Relaxed structures from a DFT study of Pt on Si's site next to interstitial Li in Si (Fd-3m)

They can include metastable forms, forms that only their symmetry keeps from distorting, and reference structures, such as a clean host or a free molecule. Many lattices were held, and may come from another functional. Learned potentials proposed many of the starting structures, and made any amorphous part.

A supercell with the defect (1 Li, 1 Pt and 215 Si atoms, net moment 1 μB), relaxed in r2SCAN:
217
Lattice="16.3327 0 0 0 0 16.3327 0 -16.3327 0" pbc="T T T"
Si 3.419 -7.533 0.65
Si 0.674 -15.657 0.688
Si 6.13 -15.656 0.676
Si 11.564 -15.658 0.684
Si 8.846 -12.927 0.681
Si 14.276 -12.942 0.693
Si 0.621 -10.173 0.744
Si 6.136 -10.206 0.694
Si 11.565 -10.208 0.681
Si 8.843 -7.487 0.673
Si 14.289 -7.483 0.673
Si 0.692 -4.777 0.673
Si 6.122 -4.776 0.669
Si 11.57 -4.764 0.677
Si 3.404 -2.046 0.678
Si 8.846 -2.046 0.679
Si 14.294 -2.05 0.683
Si 3.461 -12.982 0.751
Si 10.205 -14.294 2.042
Si 15.646 -14.298 2.05
Si 12.92 -11.571 2.046
Si 4.776 -8.849 2.05
Si 10.206 -8.844 2.038
Si 2.052 -6.148 2.02
Si 7.487 -6.125 2.037
Si 12.931 -6.122 2.038
Si 4.768 -3.409 2.034
Si 10.211 -3.403 2.039
Si 15.659 -3.414 2.037
Si 2.043 -0.688 2.042
Si 7.49 -0.683 2.04
Si 12.931 -0.686 2.042
Si 4.791 -14.344 2.097
Si 2.033 -11.584 2.075
Si 7.498 -11.57 2.05
Si 15.603 -8.824 2.092
Si 3.394 -15.676 3.427
Si 8.844 -15.653 3.405
Si 14.287 -15.66 3.409
Si 0.668 -12.944 3.422
Si 6.133 -12.927 3.414
Si 11.563 -12.934 3.407
Si 3.407 -10.207 3.407
Si 8.853 -10.205 3.409
Si 14.27 -10.22 3.425
Si 0.689 -7.484 3.406
Si 6.129 -7.483 3.407
Si 11.57 -7.486 3.399
Si 3.409 -4.776 3.392
Si 8.848 -4.763 3.398
Si 14.294 -4.766 3.4
Si 0.681 -2.05 3.401
Si 6.124 -2.044 3.398
Si 11.569 -2.044 3.404
Si 2.039 -14.298 4.777
Si 7.488 -14.294 4.772
Si 12.927 -14.293 4.767
Si 4.763 -11.571 4.77
Si 10.208 -11.57 4.769
Si 15.646 -11.573 4.777
Si 2.042 -8.85 4.768
Si 7.489 -8.846 4.765
Si 12.923 -8.844 4.77
Si 4.767 -6.124 4.764
Si 10.211 -6.123 4.758
Si 15.655 -6.123 4.763
Si 2.045 -3.409 4.759
Si 7.488 -3.4 4.759
Si 12.933 -3.404 4.763
Si 4.766 -0.691 4.772
Si 10.208 -0.681 4.764
Si 15.654 -0.687 4.765
Si 0.676 -15.66 6.133
Si 6.122 -15.653 6.129
Si 11.565 -15.653 6.128
Si 3.401 -12.932 6.13
Si 8.844 -12.929 6.13
Si 14.285 -12.935 6.134
Si 0.679 -10.21 6.129
Si 6.125 -10.206 6.126
Si 11.571 -10.207 6.123
Si 3.404 -7.485 6.125
Si 8.852 -7.483 6.121
Si 14.294 -7.487 6.124
Si 0.683 -4.765 6.124
Si 6.126 -4.757 6.121
Si 11.571 -4.764 6.123
Si 3.404 -2.042 6.126
Si 8.846 -2.04 6.125
Si 14.291 -2.045 6.127
Si 4.763 -14.289 7.492
Si 10.205 -14.29 7.489
Si 15.65 -14.295 7.491
Si 2.042 -11.568 7.49
Si 7.485 -11.566 7.489
Si 12.924 -11.569 7.487
Si 4.767 -8.843 7.485
Si 10.22 -8.844 7.473
Si 15.653 -8.846 7.488
Si 2.045 -6.123 7.486
Si 7.491 -6.118 7.476
Si 12.935 -6.124 7.484
Si 4.766 -3.391 7.478
Si 10.21 -3.401 7.483
Si 15.655 -3.405 7.485
Si 2.041 -0.68 7.495
Si 7.485 -0.677 7.488
Si 12.93 -0.681 7.486
Si 0.677 -12.929 8.848
Si 11.562 -12.928 8.85
Si 3.403 -10.204 8.847
Si 8.866 -10.201 8.826
Si 14.283 -10.204 8.843
Si 0.686 -7.489 8.849
Si 6.133 -7.476 8.835
Si 11.572 -7.483 8.842
Si 8.848 -4.759 8.845
Si 14.295 -4.765 8.848
Si 3.409 -4.747 8.829
Si 6.123 -2.034 8.849
Si 11.568 -2.041 8.848
Si 14.288 -15.654 8.851
Si 3.399 -15.641 8.861
Si 8.842 -15.647 8.851
Si 6.116 -12.922 8.855
Si 0.682 -2.048 8.851
Si 2.04 -14.266 10.227
Si 7.479 -14.283 10.212
Si 12.921 -14.292 10.206
Si 10.202 -11.564 10.209
Si 15.644 -11.568 10.198
Si 4.767 -11.547 10.219
Si 2.053 -8.841 10.213
Si 7.519 -8.835 10.171
Si 12.928 -8.844 10.207
Si 4.77 -6.098 10.175
Si 10.215 -6.119 10.202
Si 15.658 -6.127 10.209
Si 2.046 -3.408 10.21
Si 7.487 -3.395 10.206
Si 12.934 -3.401 10.206
Si 4.761 -0.673 10.214
Si 10.206 -0.676 10.207
Si 15.653 -0.685 10.206
Si 6.162 -10.171 11.525
Si 3.443 -7.467 11.531
Si 0.685 -15.658 11.564
Si 11.563 -15.652 11.573
Si 6.114 -15.637 11.577
Si 3.391 -12.879 11.603
Si 8.834 -12.92 11.576
Si 14.279 -12.926 11.561
Si 0.671 -10.207 11.557
Si 11.566 -10.205 11.569
Si 8.855 -7.477 11.558
Si 14.289 -7.483 11.568
Si 0.692 -4.779 11.576
Si 6.131 -4.761 11.56
Si 11.571 -4.758 11.567
Si 3.404 -2.044 11.572
Si 8.844 -2.033 11.569
Si 14.294 -2.046 11.572
Si 4.753 -14.262 12.936
Si 10.2 -14.285 12.93
Si 15.599 -14.342 12.901
Si 12.925 -11.569 12.932
Si 7.47 -11.543 12.924
Si 15.65 -8.85 12.92
Si 4.822 -8.805 12.86
Si 10.206 -8.842 12.927
Si 2.068 -6.149 12.92
Si 7.513 -6.1 12.922
Si 12.93 -6.122 12.928
Si 4.768 -3.407 12.928
Si 10.214 -3.39 12.926
Si 15.661 -3.41 12.928
Si 2.043 -0.682 12.933
Si 7.479 -0.671 12.93
Si 12.921 -0.689 12.929
Si 2.008 -11.51 12.976
Si 0.616 -12.98 14.227
Pt 3.477 -10.153 14.222
Si 6.154 -7.47 14.247
Si 14.269 -15.675 14.3
Si 3.404 -15.646 14.288
Si 8.83 -15.636 14.293
Si 6.078 -12.869 14.298
Si 11.564 -12.93 14.293
Si 8.843 -10.202 14.29
Si 14.289 -10.205 14.288
Si 0.724 -7.541 14.278
Si 11.568 -7.484 14.289
Si 3.409 -4.776 14.288
Si 14.306 -4.779 14.289
Si 8.862 -4.747 14.282
Si 0.683 -2.047 14.293
Si 6.124 -2.041 14.29
Si 11.567 -2.041 14.289
Si 10.204 -11.565 15.65
Si 2.065 -8.952 15.648
Si 7.476 -8.839 15.639
Si 15.682 -6.152 15.644
Si 4.777 -6.148 15.629
Si 10.207 -6.121 15.648
Si 2.05 -3.41 15.646
Si 7.487 -3.405 15.647
Si 12.937 -3.408 15.65
Si 2.036 -14.302 15.657
Si 7.461 -14.258 15.65
Si 12.92 -14.296 15.654
Li 2.032 -11.604 15.656
Si 15.624 -11.583 15.659
Si 4.707 -11.506 15.7
Si 12.927 -8.848 15.65
Si 4.762 -0.679 15.65
Si 10.199 -0.676 15.652
Si 15.653 -0.687 15.653

A supercell with the defect (1 Li, 1 Pt and 63 Si atoms, net moment 1 μB), relaxed in r2SCAN:
65
Lattice="10.8884 0 0 0 0 10.8885 0 -10.8885 0" pbc="T T T"
Si 0.668 -10.208 0.673
Si 6.142 -10.173 0.661
Si 3.438 -7.475 0.66
Si 8.841 -7.478 0.682
Si 0.688 -4.782 0.684
Si 6.118 -4.757 0.687
Si 3.395 -2.003 0.713
Si 8.829 -2.034 0.685
Si 4.814 -8.795 1.989
Si 10.202 -8.847 2.031
Si 2.065 -6.14 2.034
Si 7.492 -6.108 2.042
Si 4.757 -3.384 2.045
Si 10.166 -3.446 2.01
Si 7.47 -0.66 2.039
Si 2.002 -0.633 2.094
Pt 3.473 -10.163 3.329
Si 0.619 -2.093 3.338
Si 8.843 -10.203 3.402
Si 0.715 -7.53 3.387
Si 6.143 -7.475 3.367
Si 3.407 -4.766 3.4
Si 8.837 -4.768 3.398
Si 6.083 -1.995 3.406
Si 2.074 -8.938 4.747
Si 4.774 -6.139 4.743
Si 7.476 -8.84 4.752
Si 10.223 -6.138 4.757
Si 2.042 -3.415 4.762
Si 7.466 -3.386 4.763
Li 2.029 -0.724 4.762
Si 10.185 -0.692 4.764
Si 4.703 -0.622 4.807
Si 6.134 -10.207 6.138
Si 3.423 -7.524 6.1
Si 8.843 -7.488 6.115
Si 0.684 -4.775 6.125
Si 6.125 -4.779 6.118
Si 8.84 -2.053 6.136
Si 0.637 -10.17 6.171
Si 3.462 -2.089 6.184
Si 4.778 -8.846 7.496
Si 10.179 -8.823 7.514
Si 2.049 -6.137 7.475
Si 7.489 -6.127 7.484
Si 4.793 -3.444 7.524
Si 10.208 -3.417 7.486
Si 2.039 -0.693 7.511
Si 7.493 -0.683 7.496
Si 3.404 -10.204 8.85
Si 8.841 -10.199 8.853
Si 0.691 -7.49 8.852
Si 6.126 -7.477 8.855
Si 3.408 -4.769 8.856
Si 8.843 -4.767 8.853
Si 0.667 -2.055 8.856
Si 6.12 -2.035 8.862
Si 2.054 -8.844 10.218
Si 7.498 -8.837 10.197
Si 4.764 -6.107 10.201
Si 10.211 -6.129 10.207
Si 2.04 -3.393 10.224
Si 7.479 -3.4 10.214
Si 4.765 -0.662 10.222
Si 10.197 -0.682 10.203

A supercell with the defect (1 Li, 1 Pt and 215 Si atoms, net moment 1 μB), relaxed in PBEsol:
217
Lattice="16.3327 0 0 0 0 16.3327 0 -16.3327 0" pbc="T T T"
Si 3.417 -7.536 0.647
Si 0.677 -15.653 0.685
Si 6.132 -15.656 0.673
Si 11.565 -15.658 0.684
Si 3.469 -12.98 0.748
Si 8.847 -12.928 0.679
Si 14.279 -12.941 0.692
Si 0.615 -10.165 0.748
Si 6.137 -10.208 0.69
Si 11.565 -10.208 0.681
Si 8.843 -7.488 0.673
Si 14.289 -7.482 0.671
Si 0.692 -4.777 0.671
Si 6.121 -4.778 0.669
Si 11.57 -4.764 0.676
Si 14.296 -2.05 0.682
Si 3.404 -2.045 0.678
Si 8.845 -2.047 0.679
Si 10.205 -14.295 2.041
Si 15.647 -14.297 2.048
Si 7.5 -11.571 2.048
Si 12.92 -11.571 2.045
Si 4.776 -8.851 2.047
Si 10.206 -8.844 2.038
Si 2.053 -6.147 2.018
Si 7.487 -6.126 2.037
Si 12.93 -6.121 2.038
Si 4.768 -3.409 2.033
Si 10.211 -3.403 2.039
Si 15.66 -3.415 2.036
Si 2.042 -0.686 2.04
Si 7.49 -0.683 2.04
Si 12.932 -0.687 2.042
Si 4.795 -14.35 2.099
Si 2.034 -11.583 2.068
Si 15.595 -8.819 2.099
Si 3.392 -15.677 3.429
Si 8.844 -15.653 3.404
Si 14.287 -15.659 3.409
Si 0.67 -12.942 3.419
Si 6.133 -12.926 3.412
Si 11.562 -12.934 3.406
Si 3.406 -10.207 3.404
Si 8.852 -10.204 3.41
Si 14.267 -10.221 3.428
Si 0.691 -7.483 3.406
Si 6.128 -7.484 3.406
Si 11.57 -7.486 3.398
Si 3.409 -4.775 3.392
Si 8.847 -4.763 3.398
Si 14.294 -4.766 3.4
Si 0.681 -2.05 3.4
Si 6.123 -2.043 3.398
Si 11.569 -2.044 3.404
Si 2.039 -14.297 4.776
Si 7.487 -14.293 4.771
Si 12.927 -14.293 4.767
Si 4.762 -11.571 4.768
Si 10.207 -11.57 4.769
Si 15.648 -11.573 4.776
Si 2.043 -8.85 4.767
Si 7.488 -8.846 4.766
Si 12.922 -8.844 4.771
Si 4.767 -6.124 4.764
Si 10.21 -6.123 4.758
Si 15.655 -6.122 4.764
Si 2.045 -3.408 4.759
Si 7.488 -3.4 4.759
Si 12.933 -3.404 4.763
Si 4.766 -0.691 4.773
Si 10.207 -0.681 4.764
Si 15.654 -0.688 4.764
Si 0.676 -15.661 6.132
Si 6.121 -15.653 6.129
Si 11.566 -15.653 6.128
Si 3.401 -12.933 6.13
Si 8.843 -12.929 6.13
Si 14.286 -12.935 6.134
Si 0.68 -10.21 6.129
Si 6.125 -10.208 6.126
Si 11.571 -10.207 6.122
Si 3.405 -7.486 6.125
Si 8.851 -7.483 6.121
Si 14.295 -7.488 6.124
Si 0.684 -4.766 6.125
Si 6.126 -4.757 6.121
Si 11.571 -4.766 6.124
Si 3.404 -2.041 6.127
Si 8.846 -2.041 6.126
Si 14.292 -2.045 6.127
Si 4.763 -14.289 7.493
Si 10.204 -14.291 7.488
Si 15.65 -14.297 7.49
Si 2.043 -11.568 7.489
Si 7.484 -11.566 7.491
Si 12.924 -11.57 7.487
Si 4.767 -8.844 7.486
Si 10.221 -8.843 7.472
Si 15.655 -8.846 7.488
Si 2.046 -6.124 7.487
Si 7.491 -6.118 7.477
Si 12.936 -6.125 7.484
Si 4.766 -3.391 7.478
Si 10.21 -3.402 7.484
Si 15.656 -3.405 7.485
Si 2.041 -0.679 7.496
Si 7.485 -0.678 7.488
Si 12.93 -0.681 7.487
Si 0.678 -12.93 8.847
Si 3.402 -10.204 8.847
Si 8.868 -10.201 8.824
Si 14.282 -10.203 8.843
Si 6.133 -7.477 8.836
Si 11.571 -7.483 8.843
Si 8.846 -4.759 8.846
Si 14.296 -4.765 8.848
Si 3.41 -4.748 8.828
Si 6.122 -2.035 8.849
Si 11.568 -2.041 8.848
Si 14.288 -15.655 8.852
Si 3.399 -15.639 8.863
Si 8.841 -15.647 8.851
Si 6.115 -12.92 8.857
Si 11.561 -12.929 8.85
Si 0.687 -7.491 8.851
Si 0.683 -2.051 8.852
Si 2.042 -14.261 10.23
Si 7.479 -14.283 10.213
Si 12.921 -14.292 10.207
Si 10.201 -11.564 10.209
Si 15.645 -11.568 10.194
Si 4.765 -11.546 10.223
Si 2.055 -8.842 10.217
Si 7.522 -8.835 10.169
Si 12.927 -8.844 10.208
Si 4.771 -6.099 10.176
Si 10.214 -6.118 10.203
Si 15.658 -6.127 10.209
Si 2.047 -3.411 10.211
Si 7.486 -3.395 10.207
Si 12.934 -3.401 10.206
Si 4.761 -0.674 10.214
Si 10.205 -0.676 10.207
Si 15.654 -0.686 10.206
Si 6.166 -10.169 11.523
Si 3.447 -7.47 11.534
Si 0.688 -15.66 11.563
Si 11.563 -15.652 11.573
Si 6.113 -15.636 11.578
Si 3.389 -12.872 11.61
Si 8.834 -12.92 11.577
Si 14.28 -12.924 11.56
Si 0.674 -10.21 11.558
Si 11.566 -10.206 11.57
Si 8.854 -7.477 11.56
Si 14.288 -7.483 11.568
Si 0.694 -4.781 11.577
Si 6.131 -4.763 11.562
Si 11.571 -4.758 11.567
Si 3.404 -2.045 11.572
Si 8.843 -2.033 11.569
Si 14.294 -2.046 11.573
Si 4.753 -14.261 12.936
Si 10.2 -14.286 12.93
Si 15.593 -14.35 12.896
Si 12.926 -11.568 12.932
Si 7.469 -11.543 12.925
Si 15.651 -8.851 12.919
Si 4.823 -8.814 12.868
Si 10.206 -8.842 12.927
Si 2.069 -6.153 12.921
Si 7.516 -6.098 12.924
Si 12.93 -6.122 12.928
Si 4.768 -3.408 12.928
Si 10.214 -3.389 12.926
Si 15.662 -3.411 12.928
Si 2.044 -0.682 12.934
Si 7.479 -0.671 12.93
Si 12.921 -0.69 12.929
Si 2.009 -11.505 12.988
Si 0.612 -12.981 14.219
Pt 3.472 -10.145 14.221
Si 6.156 -7.47 14.246
Si 14.267 -15.677 14.302
Si 3.404 -15.644 14.289
Si 8.828 -15.635 14.293
Si 6.074 -12.864 14.299
Si 11.564 -12.93 14.293
Si 8.843 -10.202 14.29
Si 14.291 -10.206 14.288
Si 0.725 -7.544 14.279
Si 11.568 -7.484 14.289
Si 3.409 -4.776 14.288
Si 14.305 -4.778 14.288
Si 8.864 -4.745 14.283
Si 0.684 -2.047 14.292
Si 6.123 -2.042 14.289
Si 11.566 -2.04 14.29
Si 7.458 -14.255 15.648
Si 10.205 -11.564 15.649
Si 2.06 -8.956 15.649
Si 7.475 -8.839 15.639
Si 4.776 -6.151 15.629
Si 15.683 -6.152 15.642
Si 10.207 -6.121 15.647
Si 2.051 -3.41 15.646
Si 7.486 -3.406 15.648
Si 12.937 -3.407 15.649
Si 4.761 -0.679 15.649
Si 2.036 -14.294 15.655
Si 12.921 -14.295 15.654
Li 2.025 -11.605 15.662
Si 15.629 -11.582 15.658
Si 4.699 -11.498 15.692
Si 12.927 -8.848 15.65
Si 10.198 -0.675 15.653
Si 15.655 -0.686 15.653

A supercell with the defect (1 Li, 1 Pt and 215 Si atoms, net moment 1 μB), relaxed in RPBE:
217
Lattice="16.3327 0 0 0 0 16.3327 0 -16.3327 0" pbc="T T T"
Si 3.412 -7.539 0.649
Si 0.677 -15.653 0.685
Si 6.132 -15.656 0.672
Si 11.563 -15.66 0.685
Si 3.469 -12.974 0.744
Si 8.847 -12.928 0.68
Si 14.276 -12.944 0.694
Si 6.141 -10.206 0.694
Si 11.565 -10.208 0.681
Si 8.845 -7.487 0.673
Si 14.286 -7.481 0.673
Si 0.691 -4.776 0.673
Si 6.118 -4.782 0.667
Si 11.569 -4.762 0.676
Si 3.404 -2.046 0.678
Si 8.843 -2.048 0.678
Si 14.295 -2.049 0.682
Si 0.599 -10.173 0.763
Si 10.204 -14.295 2.042
Si 15.647 -14.298 2.049
Si 12.919 -11.572 2.046
Si 4.774 -8.851 2.047
Si 10.206 -8.844 2.039
Si 2.052 -6.148 2.02
Si 7.487 -6.126 2.037
Si 12.928 -6.119 2.039
Si 4.768 -3.41 2.032
Si 10.21 -3.402 2.039
Si 15.66 -3.414 2.036
Si 2.043 -0.686 2.04
Si 7.489 -0.683 2.039
Si 12.931 -0.687 2.042
Si 4.794 -14.344 2.095
Si 2.034 -11.584 2.071
Si 7.501 -11.571 2.05
Si 15.588 -8.818 2.106
Si 3.393 -15.674 3.426
Si 8.844 -15.654 3.404
Si 14.287 -15.66 3.409
Si 0.669 -12.944 3.42
Si 6.133 -12.926 3.413
Si 11.561 -12.935 3.407
Si 3.406 -10.207 3.406
Si 8.853 -10.204 3.41
Si 14.263 -10.222 3.432
Si 0.688 -7.481 3.409
Si 6.127 -7.484 3.405
Si 11.57 -7.485 3.399
Si 3.407 -4.775 3.392
Si 8.847 -4.763 3.398
Si 14.293 -4.765 3.4
Si 0.681 -2.048 3.4
Si 6.123 -2.044 3.397
Si 11.568 -2.045 3.404
Si 2.039 -14.298 4.777
Si 7.487 -14.294 4.771
Si 12.927 -14.293 4.767
Si 4.762 -11.571 4.769
Si 10.207 -11.57 4.769
Si 15.647 -11.573 4.777
Si 2.042 -8.85 4.768
Si 7.487 -8.846 4.765
Si 12.92 -8.843 4.773
Si 4.767 -6.123 4.764
Si 10.21 -6.122 4.758
Si 15.653 -6.121 4.765
Si 2.045 -3.407 4.758
Si 7.488 -3.4 4.759
Si 12.932 -3.404 4.763
Si 4.766 -0.691 4.771
Si 10.208 -0.681 4.764
Si 15.653 -0.687 4.765
Si 0.677 -15.661 6.133
Si 6.122 -15.655 6.129
Si 11.566 -15.653 6.128
Si 3.402 -12.933 6.13
Si 8.843 -12.93 6.13
Si 14.286 -12.936 6.134
Si 0.68 -10.21 6.129
Si 6.125 -10.207 6.126
Si 11.57 -10.208 6.123
Si 3.404 -7.485 6.125
Si 8.85 -7.483 6.12
Si 14.295 -7.487 6.125
Si 0.684 -4.764 6.124
Si 6.126 -4.756 6.12
Si 11.571 -4.766 6.124
Si 3.403 -2.041 6.126
Si 8.846 -2.041 6.125
Si 14.291 -2.045 6.127
Si 4.763 -14.291 7.492
Si 10.205 -14.291 7.488
Si 15.651 -14.296 7.491
Si 2.044 -11.569 7.489
Si 7.485 -11.566 7.489
Si 12.924 -11.569 7.486
Si 4.767 -8.843 7.485
Si 10.222 -8.843 7.47
Si 15.656 -8.845 7.488
Si 2.045 -6.122 7.486
Si 7.49 -6.117 7.476
Si 12.936 -6.124 7.485
Si 4.766 -3.391 7.478
Si 10.21 -3.401 7.484
Si 15.656 -3.405 7.486
Si 2.041 -0.68 7.497
Si 7.486 -0.678 7.488
Si 12.93 -0.681 7.486
Si 0.678 -12.928 8.848
Si 11.563 -12.93 8.849
Si 3.403 -10.205 8.846
Si 8.873 -10.204 8.82
Si 14.282 -10.202 8.841
Si 0.688 -7.489 8.85
Si 6.134 -7.477 8.835
Si 11.571 -7.483 8.843
Si 8.847 -4.759 8.845
Si 14.296 -4.765 8.848
Si 3.41 -4.749 8.83
Si 6.122 -2.034 8.849
Si 11.569 -2.041 8.848
Si 14.289 -15.655 8.852
Si 3.399 -15.64 8.863
Si 8.842 -15.648 8.851
Si 6.116 -12.923 8.854
Si 0.683 -2.051 8.853
Si 2.043 -14.261 10.23
Si 7.48 -14.284 10.211
Si 12.923 -14.293 10.206
Si 10.204 -11.566 10.208
Si 15.642 -11.567 10.194
Si 4.767 -11.55 10.217
Si 2.054 -8.842 10.214
Si 7.531 -8.835 10.161
Si 12.927 -8.844 10.207
Si 4.77 -6.103 10.179
Si 10.215 -6.117 10.202
Si 15.658 -6.127 10.209
Si 2.047 -3.411 10.212
Si 7.486 -3.395 10.206
Si 12.935 -3.401 10.206
Si 4.761 -0.673 10.215
Si 10.206 -0.677 10.207
Si 15.654 -0.686 10.207
Si 6.182 -10.178 11.509
Si 3.448 -7.478 11.538
Si 0.688 -15.658 11.564
Si 11.566 -15.654 11.573
Si 6.113 -15.635 11.577
Si 3.389 -12.871 11.609
Si 8.839 -12.923 11.575
Si 14.28 -12.924 11.56
Si 0.666 -10.203 11.554
Si 11.567 -10.206 11.569
Si 8.856 -7.477 11.558
Si 14.287 -7.482 11.568
Si 0.696 -4.784 11.579
Si 6.131 -4.763 11.562
Si 11.571 -4.756 11.567
Si 3.404 -2.045 11.572
Si 8.843 -2.032 11.569
Si 14.296 -2.047 11.573
Si 4.852 -8.822 12.847
Si 4.754 -14.259 12.936
Si 10.203 -14.288 12.93
Si 15.597 -14.345 12.898
Si 12.925 -11.569 12.932
Si 7.475 -11.548 12.922
Si 10.207 -8.842 12.926
Si 15.647 -8.848 12.921
Si 2.07 -6.158 12.924
Si 7.514 -6.101 12.923
Si 12.929 -6.121 12.928
Si 4.767 -3.409 12.928
Si 10.213 -3.389 12.926
Si 15.664 -3.412 12.928
Si 2.044 -0.681 12.934
Si 7.478 -0.67 12.93
Si 12.923 -0.691 12.929
Si 2.002 -11.501 12.976
Si 0.614 -12.976 14.224
Pt 3.467 -10.122 14.222
Si 6.157 -7.475 14.248
Si 14.269 -15.675 14.301
Si 3.405 -15.642 14.288
Si 8.83 -15.637 14.292
Si 6.08 -12.867 14.298
Si 11.565 -12.932 14.293
Si 8.845 -10.203 14.289
Si 14.288 -10.205 14.289
Si 0.717 -7.54 14.284
Si 11.567 -7.483 14.289
Si 3.409 -4.779 14.288
Si 14.304 -4.776 14.289
Si 8.862 -4.746 14.282
Si 0.684 -2.048 14.293
Si 6.122 -2.042 14.289
Si 11.566 -2.04 14.29
Si 7.462 -14.257 15.647
Si 10.206 -11.565 15.649
Si 7.48 -8.84 15.641
Si 4.773 -6.157 15.628
Si 10.207 -6.12 15.647
Si 15.678 -6.149 15.644
Si 2.051 -3.411 15.646
Si 7.483 -3.408 15.647
Si 12.936 -3.406 15.65
Si 4.761 -0.679 15.649
Si 2.038 -14.293 15.655
Si 12.919 -14.297 15.655
Li 2.024 -11.596 15.665
Si 15.623 -11.584 15.66
Si 4.716 -11.495 15.688
Si 2.029 -8.955 15.671
Si 12.926 -8.847 15.651
Si 10.197 -0.676 15.652
Si 15.655 -0.686 15.653
